When the (100) surface plane of magnesium zinc oxide (MgZnO$_2$) (space group Pmma) (14.8 Å film) is calculated with PBEsol, the E$_{surf}$ is 0.9 J/m².
When the (001) surface of AgZn4 (space group Immm) (6.8 Å film) is calculated with r²SCAN, the electronic DOS in a window of about ±0.2 eV centered on the Fermi energy is 0.329 states/eV per atom.